Simulation summary

At the DFT (r2SCAN) level, rhombohedral RbScSe2O7 [R-3m] (remark: has imaginary modes) shows a most negative phonon frequency of -49 cm⁻¹, a frequency of the highest phonon mode of 981 cm⁻¹ and a highest LO phonon frequency at Γ of 981 cm⁻¹.
According to DFT (r2SCAN), hexagonal GaZn3GdBaO7 [P63mc] (remark: has imaginary modes) has a most negative phonon frequency of -80 cm⁻¹ and a frequency of the highest phonon mode of 687 cm⁻¹.